{"formula": "NaICl2", "sg": "C2/c", "case": "-1% biaxial strain in the (001) plane", "xc": "r2SCAN", "mean atomic volume [Å^3/atom]": 30.1}